We ran LDA on the (110) surface of HfSiO4 [F-43m] (5.8 Å film) and found that its calculated direct band gap is 0.694 eV.